DFT results

formula & symmetry & case & method & remark & result \\
\hline
indium gallium zinc oxide (InGaZnO$_4$) & P2/m, no. 10 & gallium-site manganese, Ga and Zn ordered in rows, charge -1, spin 5/2, about Cs symmetry, nucleus: Zn with 4 O at 1.93 to 2.01 Å, 3.33 Å from the atom with the most spin, mean of 2 alike & PBEsol on HSE06 geometries & the isotropic part lacks core polarization & ⁶⁷Zn isotropic hyperfine interaction A$_{iso}$ 2.18 MHz; b(⁶⁷Zn) (hyperfine convention A∥ = a + 2b) 0.14 MHz \\
amorphous InZnO_x (In/Zn = 1/2) & - & O atom (neighbours Zn at 1.97 Å (which has 4 O), Zn at 2.01 Å (4 O), In at 2.09 Å (5 O), In at 2.24 Å (5 O); 2.53 Å from the defect) at an O vacancy with one H 2.4 Å away (charge -1; as H on metal; the missing O was bonded to 2 In and 2 Zn; the metals nearest to the vacant site are In at 1.8 Å, Zn at 2.2 Å, In at 2.4 Å, Zn at 2.4 Å and Zn at 3.5 Å) & DFT (r2SCAN) & not checked against measurements; a learned potential made the glass; it may ionize in a larger cell; metals trap two of the electrons, and in HSE06 such forms are almost never as stable as charge +1; without the cell's charged background, about 0.2 eV higher per unit of positive charge; with the core hole its sign may differ & initial-state O 1s binding energy relative to the average for oxygen in the defect-free film 0.36 eV; change in the atom's initial-state O 1s binding energy on introducing the defect -0.30 eV \\
amorphous oxide with a metal composition of In:Ga:Zn = 2:1:1 & - & nearest metal to an H on metal at an O vacancy holding one H (charge -1; with two electrons trapped on metals) & LAK on r²SCAN geometries & such values missed their lab check; a learned potential made the glass; most sites may ionize in a larger cell; some sites include a lasting rearrangement of the glass; most sites are probably less stable than at charge +1 & mean absolute ⁶⁷Zn quadrupolar coupling constant C_Q over 13 sites where that atom is Zn 21.4 MHz; ⁶⁷Zn NMR quadrupolar coupling magnitude abs(C_Q), lowest of 13 Zn sites 6.5 MHz; ⁶⁷Zn C_Q magnitude (max of 13 Zn sites) 34.0 MHz; SD (1σ) of abs(C_Q) for ⁶⁷Zn over 13 Zn sites 8.3 MHz; site-averaged ⁶⁷Zn quadrupolar coupling magnitude abs(C_Q) over 9 sites bonded to 3 O and 1 H 20.5 MHz; site-averaged ⁶⁷Zn quadrupolar coupling magnitude abs(C_Q) over 4 sites bonded to 4 O and 1 H 23.4 MHz \\
polar orthorhombic (Pca21) Hf$_{0.5}$Zr$_{0.5}$O$_2$ with Sr on 6.25% of the cation sites and W on 6.25% of the cation sites & - & stress-free, one quasi-random Hf14Zr14Sr2W2O64 cell, uniform polarization reversal with the polar and spacer layers swapping roles & HSE06 on r²SCAN+rVV10 geometries & not checked against measurements & polarisation switching barrier 23.7 meV per formula unit \\
the transition state of the gas-phase ligand exchange Ru(acac)3 + BH3 → RuH(acac)2 + BH2OC(CH3)(CHC(CH3)(O)) & - & doublet path, step 2 of 2; acac: acetylacetonate & ωB97X-D3(BJ) & - & distance between the Ru and O atoms whose bond is broken in the reaction 2.48 Å; Ru-O MBO (bond broken on reaction) 0.25; distance between the B and H atoms whose bond is broken in the reaction 1.34 Å; B-H MBO (bond broken on reaction) 0.57; Ru-H internuclear distance for the bond formed in going from reactants to products 1.70 Å; Mayer bond order of the Ru–H bond formed in the reaction 0.40 \\
OH-terminated α-Al$_2$O$_3$(0001) with 15.3 bridging OH nm⁻² & - & band of the rock of CH3 bonded to O (4 modes per cell) at the reacting site after the step O-H* + SiPh(OMe)3 → O-SiPh(OMe)2* + MeOH, 1.4 nm² cell & DFT (PBEsol) & such values missed their lab check in r2SCAN+rVV10; the product may have lower forms & ω$_{harm}$ (intensity-weighted mean) 1158 cm^-1 \\
monoclinic HfO$_2$ & - & defect pair of hafnium-site yttrium and an interstitial hydrogen atom, charge +1, spin 1/2, about C1 symmetry, nucleus: O with 2 Hf at 2.14 to 2.17 Å and 1 Y at 2.39 Å, with the most spin & DD-PBE0 on HSE06 geometries & - & ¹⁷O A$_{iso}$ -40.8 MHz; A$_{dip}$(¹⁷O) (A∥ = A$_{iso}$ + 2A_dip) -116 MHz; ¹⁷O quadrupole coupling constant -14.0 MHz; atomic spin population (Voronoi partitioning) 0.781 electrons \\
pristine monoclinic ZrO$_2$($\bar{1}$11) & - & Cl atom (bonded to Si; 1.9 Å above the adsorbate-free surface's top heavy atom) of intact adsorbed SiCl4, coverage 0.75 per nm² & HSE06 ΔSCF on r²SCAN+rVV10 geometries & its lab check passed, but had no case like this; at best metastable, as a reacted form is lower & binding energy E$_b$ of the chlorine 2p3/2 level with respect to the vacuum level of the surface without adsorbates (calibrated to one measured line) 204.08 eV \\